Simulation summary

Crystal  Symmetry  System  Functional  Remark  Surface energy σ [J/m²]  experiment
hcp Ag  P63/mmc  (11-20) surface, 8.6 Å film  BLYP  doubtful: it includes the strain energy of another functional's geometry  0.40  Ag (Fm-3m): mean surface energy 1.14 J/m² (crystal-vapor)